Task: estimate the r2SCAN ΔSCF result for a Ga atom (with a share of the trapped electrons; neighbours O at 1.94, 1.94 and 1.96 Å; nearest metal Zn at 2.44 Å; 1.39 Å from the defect) at an O vacancy (charge 0; the missing O was bonded to 1 Ga and 2 Zn; nearest metals Ga at 1.4 Å, Zn at 1.8 Å, Zn at 1.9 Å, Ga at 2.9 Å and Ga at 3.0 Å) in a-InGaZnO4 obtained at a quenching rate of 3 K ps⁻¹ (remark: not checked against measurements; a learned potential made the glass).
Answer: core-electron binding energy shift ΔCEBE of Ga 2p from the Ga mean in the defect-free film -0.59 eV